Simulation summary

Task: estimate the DFT-r2SCAN result for Cu3ScS3 (P63/mmc).
Answer: volume 16.5 Å³/atom

Q: What does r²SCAN+rVV10 give for TlKCS3 (Cc)?
A: The density is 4.04 g/cm³, the energy above competing phases is 103 meV/atom and the cohesive energy is 3.80 eV/atom.

Task: estimate the DFT-r2SCAN result for antiperovskite SnLa3C.
Answer: shear modulus 44 GPa and Young's modulus 107 GPa

Q: What does DFT-r2SCAN give for La5CsGe2Te4 (P-3m1)?
A: The energy of formation is -1.52 eV/atom.